Calculated properties

* Ba3Sr3Pb2SbGe3 (C2): r²SCAN+SOC E_form -0.75 eV/atom
* CaTiPb2O6 (P4mm): MACE-MPA-0 (machine-learned potential) E_form -2.13 eV/atom
* Lu2SbTe (#227): PBEsol E_form -1.11 eV/atom
* Ti2CoNi (#139): PET-OMat-S (machine-learned potential) E_form -0.22 eV/atom
* SrAu3Ga (#129): GAM (remark: doubtful: it includes the strain energy of another functional's geometry) E_form -0.33 eV/atom
* Au2AgSn (#123): LDA E_form -0.09 eV/atom
* ZrTaSn2Te8 (#10): MS-B86bl (remark: doubtful: it includes the strain energy of another functional's geometry) E_form -0.34 eV/atom
* HfV2C (#63): PBEsol E_form -0.37 eV/atom
* HfSb (#194): BEEF-vdW (remark: doubtful: it includes the strain energy of another functional's geometry) E_form -0.36 eV/atom
* ZrAu3 (#59): AM05 (remark: doubtful: it includes the strain energy of another functional's geometry) E_form -0.54 eV/atom
* ordered PbHgS0.5Se1.5 (#156): PET-MAD-S 1.6 (machine-learned potential) E_form -0.33 eV/atom
* KSbSeTe (#160): RPA@r²SCAN E_form -0.66 eV/atom
* Ca5Tl4Sn (#123): PBEsol E_form -0.53 eV/atom
* Cu7Sn (#225): r2SCAN E_form 0.06 eV/atom
* Cu7Sn3 (#12): r2SCAN E_form 0.13 eV/atom
* Mg2AgAuSe4 (#65): MACE-MPA-0 (machine-learned potential) E_form -0.57 eV/atom